detailed balance with unit sticking on rev-vdW-DF2 run on SiI(CH3)3 adsorbed on Mo(110) (remark: this method missed its lab check on binding energies) finished: common logarithm of the desorption rate coefficient k_des in s⁻¹ at 200 °C = 4.7, common logarithm of the desorption rate coefficient k_des in s⁻¹ at 300 °C = 6.6, common logarithm of the desorption rate coefficient k_des in s⁻¹ at 400 °C = 7.9